{"formula": "Rb2LiMoF6", "sg": "Fm-3m", "xc": "PBEsol", "magnetization M [μB/atom]": 0.30}
{"formula": "Pt3Hg", "sg": "Pm-3m", "case": "ε_biax = +1.6% in the (111) plane", "xc": "r2SCAN", "atomic volume [A^3/atom]": 16.6}
{"formula": "Ge3Si5", "sg": "Pm", "xc": "GFN1-xTB (tight binding)", "atomic volume [A^3/atom]": 22.9}
{"formula": "TiHf2NbSi4", "sg": "Pmmm", "xc": "LDA (VWN)", "N(E) within ~0.2 eV of E_F [states/eV per atom]": 0.512}